Simulation summary

SiMe3F adsorbed on Ru(0001), with a full layer of H in fcc hollows, coverage 0.99 per nm², intact | r²SCAN+rVV10 | closest-contact distance between adsorbate F and surface Ru atoms not bonded to each other 3.26 angstrom
clean (001) face of TiSi2 in the C54 structure, intact adsorbed GeH4, surface coverage 0.64 nm⁻² | r²SCAN on r²SCAN+rVV10 geometries (remark: the thin slab distorts; the surface is metastable, as it has a lower form; partly dissociated, with a bond stretched by over 18%; at best metastable, as a reacted form is lower) | adsorbate-modified work function 3.99 eV
α-cristobalite SiO2(101) with 4.9 single silanols per nm², N atom (in Cl2H2NZr; bonded to 2 H and Zr; accepting an H bond from O) of the adsorbed product of the step O-ZrCl3* + NH3 → O-ZrCl2(NH2)* + HCl (earlier: ZrCl4 binds at O-H and loses Cl as HCl), coverage 0.61 per nm² | r²SCAN ΔSCF on r²SCAN+rVV10 geometries (remark: not checked against measurements; the product may have lower forms) | shift in N 1s core ionisation energy relative to nitrogen attached to 3 H in NH3 gas -1.67 eV | N 1s BE shift, initial-state part (reference: N bonded to 3 H in gas-phase NH3) 0.66 eV | final-state effect on the N 1s core-electron binding energy shift from N bonded to 3 H in gaseous NH3 -2.33 eV
a-Al2O3 slab with 7.2 surface OH per nm², reaction O-H* + MoOF4 → O-MoOF3* + HF at a full inhibitor layer of (dimethylamino)trimethylsilane (bound by SiMe3(NMe2) + H* → SiC3H9* + C2H7N; 2.7 per nm²), 1.11 nm² surface unit cell, gas-phase pressure of 10 Pa | transition-state theory on rev-vdW-DF2//r²SCAN+rVV10 (remark: not checked against measurements; one patch of a glass that a learned potential made; the slab has a lower form; with estimated vibrations) | log10 of the site-normalised net rate (s⁻¹) at 250 °C, parallel reactions not considered -4.5 | log10 of the site-normalised net rate (s⁻¹) at 400 °C, parallel reactions not considered -3.5 | log10 of the site-normalised net rate (s⁻¹) at 550 °C, parallel reactions not considered -2.8
gaseous Mo(OC6H5)F5 | ωB97X-D3(BJ) | μ 5.60 D
interstitial O at the coincidence interface of CoAl(110) with Si-terminated 3C-SiC(111), one solute atom per 0.90 nm², with SiC strained 3.1% and -3.3% to fit a 8:11 surface-cell match at 12.4° rotation | DFT (r2SCAN) (remark: not checked against measurements; an idealized interface, with no sites tried inside the SiC; may not be fully relaxed; the host has moments that may be an artifact; the interface was relaxed in a higher electronic state) | EFS^seg, bulk CoAl interstitial site to CoAl fracture surface (negative if bound) -3.45 eV
reduced-density amorphous InGaZnO4 (ρ = 5.24 g cm⁻³), Ga atom (neighbours O at 1.80, 1.86 and 1.88 Å; H at 1.65 Å; nearest metal Zn at 2.99 Å; 1.65 Å from the defect) at an O vacancy holding one H (charge +1; as H on metal; the missing O was bonded to 2 Ga and 1 Zn; nearest metals Ga at 1.7 Å, Ga at 1.8 Å, Zn at 3.4 Å, Ga at 3.9 Å and In at 3.9 Å) | HSE06 on r²SCAN geometries (remark: such values missed their lab check; a learned potential made the glass) | ⁷¹Ga quadrupole coupling constant (C_Q) 14.6 MHz | electric field gradient asymmetry parameter 0.74
biaxially strained (−1.5%) clean Si(001)-(2×1), reaction Ga (second layer) + Si (top layer) → Ga (top layer) + Si (second layer) (direct exchange between the top two layers; the two bonded atoms swap places directly, with no adatom or vacancy to help), 2.29 nm² simulation cell | rev-vdW-DF2//r²SCAN+rVV10 (remark: not checked against measurements) | ΔrE -0.51 eV | ΔE to the best-site product found -0.61 eV
Ga2O3 in the amorphous state, O atom (neighbours Ga at 1.76 Å (which has 4 O), Ga at 1.84 Å (4 O), Ga at 2.31 Å (5 O); 2.77 Å from the defect) at an O vacancy (charge +2; the missing O was bonded to 3 Ga; nearest metals Ga at 2.1 Å, Ga at 2.4 Å, Ga at 3.0 Å, Ga at 3.2 Å and Ga at 3.5 Å), broadening width 1 eV, energies corrected to reproduce the experimental peak in ZnO | LAK with a full core hole on r²SCAN geometries (remark: not checked against measurements; a learned potential made the glass; the structure isn't a minimum in HSE06; includes a lasting rearrangement of the glass) | maximum cross-section σ_max of the 1st of 3 O K-edge absorption peaks 1.04 Mb | O K-edge XAS peak cross-section (peak 2 of 3) 0.58 Mb | oxygen K-edge X-ray absorption cross section at peak 3 of 3 0.61 Mb
gaseous Fe(CO)4(PMe3) | ωB97M-V//PBE0-D3(BJ) | multiplicity of the most stable spin state 1
gaseous RuCl2(OH)⁺, triplet, cation of: dichloro(hydroxo)ruthenium | B2GP-PLYP-D3(BJ)//ωB97X-D3(BJ) (remark: the singlet is spin-contaminated, so the true gap is probably about twice this) | relative electronic energy of the singlet (triplet = 0) 0.33 eV
the reaction Cu(Cp)* + H* → Cu* + CpH* on Al-terminated θ-CuAl2(001) | harmonic transition-state theory on r²SCAN+rVV10//rev-vdW-DF2 (remark: the same calculation in rev-vdW-DF2 missed its lab check on barriers; the saddle is only one stage's, and another may be higher; DFT didn't follow the whole path) | base-10 logarithm of the per-site forward rate constant in s⁻¹ at 200 °C and unit coverages 3.5 | base-10 logarithm of the per-site forward rate constant in s⁻¹ at 300 °C and unit coverages 5.0 | base-10 logarithm of the per-site forward rate constant in s⁻¹ at 400 °C and unit coverages 6.1
the gas-phase dissociation VO(OH)⁺ → VO + OH⁺ | ωB97M-V//ωB97X-D3(BJ) (remark: not checked against measurements) | dissociation energy at 0 K 9.37 eV
Al/Sc-terminated Al3Sc(111) with H in a subsurface interstitial position, 1.1 H/nm², most stable site at a depth of 2.15–4.3 Å | RPBE on rescaled rev-vdW-DF2 geometries (remark: the same calculation in rev-vdW-DF2 missed its lab check on pure metals) | absorption energy of H relative to ½ H2(g) (negative = exothermic) 0.59 eV | energy with respect to surface-adsorbed H 0.89 eV
the aqueous cleavage of the Si-N bond of SiF3-NHSiH3 (a cluster model of silicon nitride) by H2SO4, 3 further explicit waters, etchant at 1 mol/L, its parts already together, associative path | PBE0-D3(BJ)/SMD//B3LYP-D4 (remark: this method missed its lab check; the change with temperature is unreliable; rough, as its top isn't a saddle; ωB97M-V's Si-N barriers are far below those from measured etch rates) | per-bond log10 TST rate (rate in s⁻¹) for 1 M preassociated etchant at T = 80 °C 4.8 | per-bond log10 TST rate (rate in s⁻¹) for 1 M preassociated etchant at T = 160 °C 4.5
C (No. 227), struck C lattice atom, single 46.9 eV recoil along [0.69 1 -0.38] in a 184-atom cell at 0 K, 4-fold C coordination, launched 54° from the vector to a bonded neighbour, initial line of flight passing 0.8 Å from the C atom 4.3 Å ahead | r²SCAN molecular dynamics | recoil atom kinetic energy after 24.5 fs 2.43 eV | recoil atom kinetic energy after 37.18 fs 0.74 eV | recoil atom kinetic energy after 54.44 fs 1.20 eV | recoil atom kinetic energy after 81.93 fs 0.39 eV | recoil atom kinetic energy after 122.04 fs 0.32 eV | recoil atom kinetic energy after 181.55 fs 0.03 eV